Calculated properties

BiFe2MnO6 (R3, no. 146), P = 3 GPa
functional: PBE
lattice parameter a: 5.263 angstrom
c-axis lattice parameter: 14.09 angstrom
mass per unit volume: 6.949 g cm⁻³
mean nearest-neighbour distance: 1.994 angstrom
mean bond length between the Mn site and its 6 nearest neighbours: 1.974 angstrom

ordered InP0.6As0.4 (R3m, no. 160)
functional: PBE
lattice parameter a: 4.278 angstrom
c-axis lattice parameter: 52.42 angstrom
mass per unit volume: 4.898 g cm⁻³
mean nearest-neighbour distance: 2.605 angstrom

Si5Sn7 (P3m1, no. 156), uniaxial [11-20] strain of -1.2%
functional: PBEsol
lattice parameter a: 4.254 angstrom
c-axis lattice parameter: 21.50 angstrom
mass per unit volume: 4.831 g cm⁻³
mean nearest-neighbour distance: 2.584 angstrom
shortest Sn nearest-neighbour distance: 2.593 angstrom
longest Sn bond length in the first coordination shell: 2.785 angstrom

MoReS2Se2 (R3m, no. 160)
functional: PBE+D3(BJ)
lattice parameter a: 3.187 angstrom
c-axis lattice parameter: 37.42 angstrom
mass per unit volume: 7.631 g cm⁻³
mean nearest-neighbour distance: 2.439 angstrom

Mg2ScNi (P63cm)
functional: PBE
lattice parameter a: 7.914 angstrom
c-axis lattice parameter: 8.230 angstrom

Al2Ca4Mn2O11 (P4/mmm, no. 123)
functional: PBE
remark: not the ground state
lattice parameter a: 5.272 angstrom
c-axis lattice parameter: 7.559 angstrom
mass per unit volume: 3.952 g cm⁻³
mean nearest-neighbour distance: 1.988 angstrom

Fe8MnZr3 (R3m, no. 160)
functional: PBE
lattice parameter a: 4.906 angstrom
c-axis lattice parameter: 24.07 angstrom

ordered ZnS0.5Se0.5 (P3m1, no. 156)
functional: PBEsol
lattice parameter a: 3.886 angstrom
c-axis lattice parameter: 19.09 angstrom
mass per unit volume: 4.826 g cm⁻³
mean nearest-neighbour distance: 2.357 angstrom
shortest Zn nearest-neighbour distance: 2.317 angstrom
longest Zn bond length in the first coordination shell: 2.449 angstrom

Pt2TiZn (Fm-3m, no. 225)
functional: r2SCAN
lattice parameter a: 6.208 angstrom
mass per unit volume: 13.97 g cm⁻³
mean nearest-neighbour distance: 2.688 angstrom

Co5F12Hg (Cmmm, no. 65)
functional: PBE+U
lattice parameter a: 6.839 angstrom
lattice constant b: 6.896 angstrom
c-axis lattice parameter: 9.879 angstrom

Mo2NbS8W (Pmm2, no. 25), P = 3 GPa
functional: PBE+D3(BJ)
lattice parameter a: 3.163 angstrom
lattice constant b: 11.60 angstrom
c-axis lattice parameter: 5.483 angstrom
mass per unit volume: 5.989 g cm⁻³
mean nearest-neighbour distance: 2.399 angstrom
shortest S nearest-neighbour distance: 2.394 angstrom

ordered W0.5Mo0.5Se2 (Pmma, no. 51), biaxially strained by -1% in the (100) plane
functional: PBE+D3(BJ)
lattice parameter a: 12.79 angstrom
lattice constant b: 3.244 angstrom
c-axis lattice parameter: 5.620 angstrom
mass per unit volume: 8.481 g cm⁻³
mean nearest-neighbour distance: 2.523 angstrom
shortest W nearest-neighbour distance: 2.522 angstrom